Within transition-state theory on optB88-vdW//r2SCAN+rVV10, the reaction HfCl4 → HfCl3* + Cl* at a full inhibitor layer of aniline (bound by aniline → C6H6N* + ½ H2; 4.5 per nm²) on bare (100) face of TiN (1.78 nm² supercell, gas pressure 10 Pa) (remark: not checked against measurements; from a constrained structure, not a true saddle; other bonds change too; the inhibitors move aside, over an unknown barrier; with estimated vibrations) is found to have a log10 of the back-reaction rate constant in s⁻¹ at 250 °C of -8.1.

The reaction HfCp(NMe2)3 → C11H22HfN3* + H* (by C-H scission; HfCp(NMe2)3 = (cyclopentadienyl)tris(dimethylamido)hafnium) at a full inhibitor layer of hexafluoroacetylacetone (enol) (bound by Hhfac → C5HO2F6* + ½ H2; 2.5 per nm²) on clean ruthenium (0001) surface (1.57 nm² supercell, gas pressure 10 Pa) was studied in transition-state theory on optB88-vdW//r2SCAN+rVV10 (remark: not checked against measurements; a product has no bond to the surface, and might desorb; an unconfirmed saddle; the inhibitors move aside, over an unknown barrier; with estimated vibrations), where its log10 of the back-reaction rate constant in s⁻¹ at 250 °C equals 2.4.

Within transition-state theory on optB88-vdW//r2SCAN+rVV10, the reaction Mo(MeCp)(CO)2(NO) → O* + C8H7MoNO2* (Mo(MeCp)(CO)2(NO) = dicarbonyl(methylcyclopentadienyl)(nitrosyl)molybdenum) on bare C54-TiSi2(001) (1.57 nm² cell, gas at 10 Pa) (remark: r2SCAN+rVV10 missed its lab check on sticking probabilities; other bonds change too; the slab has a lower form) is found to have a log10 of the back-reaction rate constant in s⁻¹ at 250 °C of -13.2 and a decadic logarithm of the reaction probability per incident molecule at 250 °C of 0.0.

Within transition-state theory on optB88-vdW//r2SCAN+rVV10, the reaction O-H* + BCl3 → O-BCl2* + HCl on OH-terminated amorphous Al$_2$O$_3$ (7.2 OH nm⁻²) (1.11 nm² supercell, gas pressure 10 Pa) (remark: r2SCAN+rVV10 missed its lab check on sticking probabilities; a lower path may exist; one patch of a glass that a learned potential made; other bonds change too; the saddle may be that of another motion; the slab has a lower form; with estimated vibrations) is found to have a log10 of the back-reaction rate constant in s⁻¹ at 250 °C of 6.2 and a decadic logarithm of the reaction probability per incident molecule at 250 °C of 0.0.

The reaction O-H* + MoCl5 → O-MoCl4* + HCl at a full inhibitor layer of (dimethylamino)trimethylsilane (bound by SiMe3(NMe2) + H* → SiC3H9* + C2H7N; 2.5 per nm²), less one molecule per cell, on amorphous Si$_2$N$_2$O surface model with NH$_2$, OH and NH groups at respective areal densities of 1.7, 3.4 and 3.4 nm⁻² (1.18 nm² supercell, gas pressure 10 Pa) was studied in transition-state theory on HSE06-D3(BJ)//r2SCAN+rVV10 (remark: not checked against measurements; an unconfirmed saddle; its edge-sharing tetrahedra may be unusually reactive; one patch of a glass that a learned potential made; the slab has a lower form; with estimated vibrations), where its log10 of the back-reaction rate constant in s⁻¹ at 400 °C equals -2.3 and its decadic logarithm of the reaction probability per incident molecule at 400 °C equals -5.4.

Within transition-state theory on rev-vdW-DF2//r2SCAN+rVV10, the reaction HfCp(NMe2)3 → C11H22HfN3* + H* (by C-H scission; HfCp(NMe2)3 = (cyclopentadienyl)tris(dimethylamido)hafnium) at a full inhibitor layer of 1,3-dimethylimidazol-2-ylidene (bound by IMe → C5H7N2* + ½ H2; 3.4 per nm²), less one molecule per cell, on clean copper (111) surface (1.48 nm² supercell, gas pressure 10 Pa) (remark: not checked against measurements; a higher saddle may lie on the way; a product has no bond to the surface, and might desorb; an unconfirmed saddle; the inhibitors move aside, over an unknown barrier; with estimated vibrations) is found to have a log10 of the back-reaction rate constant in s⁻¹ at 250 °C of 9.2.

The reaction N-H* + Ru(tmm)(CO)3 → N-Ru(CO)3(tmm·H)* (Ru(tmm)(CO)3 = tricarbonyl(trimethylenemethane)ruthenium) at a full inhibitor layer of butylamine (bound by BuNH2 → C4H11N*; 1.7 per nm²) on a-Si$_3$N$_4$ with 4.3 NH$_2$/nm² and 4.3 NH/nm² (1.16 nm² supercell, gas pressure 10 Pa) was studied in transition-state theory on optB88-vdW//r2SCAN+rVV10 (remark: not checked against measurements; a higher saddle may lie on the way; an unconfirmed saddle; its edge-sharing tetrahedra may be unusually reactive; one patch of a glass that a learned potential made; other bonds change too; the slab has a lower form; with estimated vibrations), where its log10 of the back-reaction rate constant in s⁻¹ at 250 °C equals -0.2.

The reaction Mo(NMe2)4 → Mo(NMe2)3* + NMe2* (Mo(NMe2)4 = tetrakis(dimethylamido)molybdenum) at a full inhibitor layer of acetic acid (bound by AcOH → C2H3O* + O* + ½ H2; 3.9 per nm²), less one molecule per cell, on bare Mo(110) (1.54 nm² cell, gas at 10 Pa) was studied in transition-state theory on rev-vdW-DF2//r2SCAN+rVV10 (remark: not checked against measurements; each molecule is taken to wait as the bound ion; with estimated vibrations), where its log10 of the back-reaction rate constant in s⁻¹ at 250 °C equals 5.5.

The reaction O-H* + SiH3Cl → O-SiH3* + HCl on amorphous SiO2 with 4.1 OH per nm² (1.45 nm² cell, gas at 10 Pa) was studied in transition-state theory on rev-vdW-DF2//r2SCAN+rVV10 (remark: this method missed its lab check on sticking probabilities; one patch of a glass that a learned potential made; the reference surface relaxed to a lower form; the slab has a lower form), where its log10 of the back-reaction rate constant in s⁻¹ at 250 °C equals 2.1 and its decadic logarithm of the reaction probability per incident molecule at 250 °C equals -9.7.

The reaction O-H* + Ru(EtCp)2 → O-Ru(EtCp)* + EtCpH (Ru(EtCp)2 = bis(ethylcyclopentadienyl)ruthenium) at a full inhibitor layer of acetylacetone (enol) (bound by Hacac + OH* → C5H7O2* + H2O; 3.3 per nm²), less one molecule per cell, on OH-terminated amorphous HfO$_2$ (6.7 OH nm⁻²) (1.19 nm² supercell, gas pressure 10 Pa) was studied in transition-state theory on r2SCAN+rVV10 (remark: not checked against measurements; a higher saddle may lie on the way; from a constrained structure, not a true saddle; one patch of a glass that a learned potential made; with estimated vibrations), where its log10 of the back-reaction rate constant in s⁻¹ at 250 °C equals 7.5 and its decadic logarithm of the reaction probability per incident molecule at 250 °C equals -28.2.

Within transition-state theory on optB88-vdW//r2SCAN+rVV10, the reaction MoCl5 → MoCl4* + Cl* at a full inhibitor layer of (dimethylamino)trimethylsilane (bound by SiMe3(NMe2) → SiC5H14N* + ½ H2; 1.8 per nm²), less one molecule per cell, on clean platinum (111) surface (1.67 nm² supercell, gas pressure 10 Pa) (remark: not checked against measurements; an unconfirmed saddle; with estimated vibrations) is found to have a log10 of the back-reaction rate constant in s⁻¹ at 400 °C of 11.3.

The reaction Hf(MeCp)2Me(OMe) → C14H19HfO* + H* (by C-H scission; Hf(MeCp)2Me(OMe) = methoxo(methyl)bis(methylcyclopentadienyl)hafnium) at a full inhibitor layer of pyridine (bound by pyridine → C5H4N* + ½ H2; 4.7 per nm²) on clean tungsten (110) surface (1.48 nm² supercell, gas pressure 10 Pa) was studied in transition-state theory on r2SCAN+rVV10 (remark: not checked against measurements; a product has no bond to the surface, and might desorb; the inhibitors move aside, over an unknown barrier; with estimated vibrations), where its log10 of the back-reaction rate constant in s⁻¹ at 250 °C equals -3.6.

Within transition-state theory on rev-vdW-DF2//r2SCAN+rVV10, the reaction O-H* + Mo(PhEt)2 → O-Mo(PhEt)(PhEt·H)* (Mo(PhEt)2 = bis(ethylbenzene)molybdenum) on OH-terminated amorphous TiO$_2$ (4.1 OH nm⁻²) (1.46 nm² supercell, gas pressure 10 Pa) (remark: this method missed its lab check on sticking probabilities; a lower path may exist; a spin crossing wasn't calculated; a structure isn't fully relaxed; its electronic state is in doubt; one patch of a glass that a learned potential made; the path was followed in a higher electronic state) is found to have a log10 of the back-reaction rate constant in s⁻¹ at 250 °C of 3.5.

The reaction [C2H5O]* + MoCl5 → Cl* + [C2H5O]MoCl4 at a full inhibitor layer of ethanol (bound by EtOH + OH* → C2H5O* + H2O; 4.7 per nm²) on amorphous Ta2O5 with 4.7 OH per nm² (1.27 nm² cell, gas at 10 Pa) was studied in transition-state theory on r2SCAN+rVV10 (remark: not checked against measurements; a higher saddle may lie on the way; from a constrained structure, not a true saddle; in the adsorbed product the ligand only bridges to the surface; one patch of a glass that a learned potential made; the products lie above the transition state; the slab has a lower form; the top may be a constrained point on the way into the layer; with estimated vibrations), where its log10 of the back-reaction rate constant in s⁻¹ at 400 °C equals 5.7.

Within transition-state theory on rev-vdW-DF2//r2SCAN+rVV10, the reaction MoCl5 → MoCl4* + Cl* on hydroxylated m-ZrO$_2$($\bar{1}$11) with 4.5 × 10¹⁴ bridging OH/cm² (1.33 nm² supercell, gas pressure 10 Pa) (remark: this method missed its lab check on sticking probabilities; an unconfirmed saddle; other bonds change too; the saddle may be that of another motion; with estimated vibrations) is found to have a log10 of the back-reaction rate constant in s⁻¹ at 250 °C of 6.7.

The reaction HfCl4 → HfCl3* + Cl* on hydroxylated hexagonal La2O3(0001), with 10.0 OH per nm² (1.20 nm² cell, gas at 10 Pa) was studied in transition-state theory on optB88-vdW//r2SCAN+rVV10 (remark: r2SCAN+rVV10 missed its lab check on sticking probabilities; other bonds change too; the slab has a lower form; the surface has many forms, and lower ones may exist), where its log10 of the back-reaction rate constant in s⁻¹ at 250 °C equals 3.2.

The reaction MoF6 → MoF5* + F* on clean cobalt (0001) surface (0.84 nm² supercell, gas pressure 10 Pa) was studied in transition-state theory on r2SCAN+rVV10 (remark: this method missed its lab check on sticking probabilities; other bonds change too), where its log10 of the back-reaction rate constant in s⁻¹ at 250 °C equals 5.2.

The reaction MoCl5 → MoCl4* + Cl* on disordered RuO2 layer on Ru(0001), with 3.8 OH per nm² (a model of ruthenium's native oxide) (1.57 nm² cell, gas at 10 Pa) was studied in transition-state theory on r2SCAN+rVV10 (remark: this method missed its lab check on sticking probabilities; a lower path may exist; one patch of a glass that a learned potential made; other bonds change too), where its log10 of the back-reaction rate constant in s⁻¹ at 250 °C equals 7.6.

The reaction RuO3(OH)* + H2 → (RuO3(OH)·H2)* (with its H-H bond parted) on AlN(0001), with NH2 on three in four of the top Al atoms and NH3 on the rest, carrying the product of N-H* + RuO4 → N-RuO3(OH)* (1.00 nm² supercell, gas pressure 10 Pa) was studied in transition-state theory on rev-vdW-DF2//r2SCAN+rVV10 (remark: not checked against measurements; a higher saddle may lie on the way; a structure isn't fully relaxed; the polar slab has an unscreened field; the reference surface relaxed to a lower form; the surface rearranged as it relaxed), where its log10 of the back-reaction rate constant in s⁻¹ at 250 °C equals -9.5.